Simulation summary

Zr3GaN (Cmcm), (130) surface; DFT (r2SCAN); work function φ: 3.77 eV
AlHf3C (#63), (011)-oriented surface; DFT (r2SCAN); work function φ: 3.73 eV
η2-CuAl (C2/m), (31-2) surface; DFT (r2SCAN); work function φ: 4.36 eV
D03 Fe3Ge, (110)-oriented surface; DFT (r2SCAN); work function φ: 4.62 eV
Ca3Hg2 (P4/mbm), (111) surface; DFT (r2SCAN); work function φ: 3.15 eV
Ni3MnGe2 (#11), (101)-oriented surface; DFT (r2SCAN); work function φ: 4.52 eV
Ca2Hg (Pnma), (210) surface; DFT (r2SCAN); work function φ: 3.08 eV
MnNi2 (Immm), (031) surface; DFT (r2SCAN); work function φ: 4.79 eV
Pd2PrAs2 (#139), (103)-oriented surface; DFT (r2SCAN); work function φ: 4.01 eV
Fe3Ni12Zn (P4/mmm), (114) surface; DFT (r2SCAN); work function φ: 4.96 eV
CuHfGe2 (#129), (111)-oriented surface; DFT (r2SCAN); work function φ: 4.57 eV
YCoSi2 (Cmcm), (100) surface, no spin; DFT (r2SCAN); work function φ: 4.20 eV
Ti5CuBi3 (P63/mcm), (21-30) surface; r2SCAN+rVV10; work function φ: 4.12 eV
Ga3Lu5 (#193), (10-12)-oriented surface; DFT (r2SCAN); work function φ: 3.70 eV
GaHf4C2 (#63), (130)-oriented surface; DFT (r2SCAN); work function φ: 3.93 eV
Mo3Y2Si4 (#14), (100)-oriented surface; DFT (r2SCAN); work function φ: 4.12 eV
Ti5N2 (#15), (100)-oriented surface; DFT (r2SCAN); work function φ: 3.89 eV
Co3FeMn4 (#71), (013)-oriented surface; DFT (r2SCAN); work function φ: 3.79 eV
NdAu2Al2 (P4/nmm), (100) surface; DFT (r2SCAN); work function φ: 4.16 eV
Mo3Ti (#71), (112)-oriented surface; DFT (r2SCAN); work function φ: 4.56 eV
Pb6SrBa (#166), (10-14)-oriented surface; DFT (r2SCAN); work function φ: 3.33 eV
Cu4Li (#87), (231)-oriented surface; DFT (r2SCAN); work function φ: 3.90 eV
Fe5SiB2 (#140), (102)-oriented surface; DFT (r2SCAN); work function φ: 4.67 eV
CuZrSi2 (#129), (112)-oriented surface; DFT (r2SCAN); work function φ: 4.39 eV
Al3Cu2 (#164), (10-10)-oriented surface; DFT (r2SCAN); work function φ: 4.51 eV
Zr10Ga3Sb3 (P-62m), (10-10) surface; DFT (r2SCAN); work function φ: 4.21 eV
InPr2H2 (#139), (103)-oriented surface; DFT (r2SCAN); work function φ: 3.16 eV
MoPt2-type Pt2V, (013)-oriented surface; DFT (r2SCAN); work function φ: 4.94 eV
face-centered cubic cobalt metal, (111)-oriented surface; DFT (r2SCAN); work function φ: 5.10 eV; vs measured: Co (fcc, Fm-3m): work function 5 eV
ZrNi2Al5 (I4/mmm), (101) surface, no spin; DFT (r2SCAN); work function φ: 4.51 eV
Nb2CP MAX phase, (10-12)-oriented surface; DFT (PBEsol); work function φ: 3.60 eV
W7Ti (#123), (312)-oriented surface; DFT (r2SCAN); work function φ: 4.18 eV